TiSb in P213; optB88-vdW; near-Fermi-level density of states (DOS, window half-width ≈ 0.2 eV): 0.553 states/eV per atom
Ag₅Pt₃ in P4/mmm, No. 123; r2SCAN meta-GGA; bulk modulus B: 147 GPa
GaSnHgF₆ in P3, No. 143; r2SCAN+rVV10; computed band-gap energy: 0.00 eV
SnHg3S4 in P-43m, +1% biaxial strain in the (001) plane; r2SCAN+SOC; computed direct band gap: 1.160 eV